Simulation summary

With SCAN, we obtain for ordered ScZrSe$_{2.5}$S$_{0.5}$ [#6] (remark: doubtful: it includes the strain energy of another functional's geometry) a mixing energy relative to ScZrSe$_{3}$ and ScZrS$_{3}$ in the P$\bar{6}$c2 structure of 2.549 meV atom⁻¹.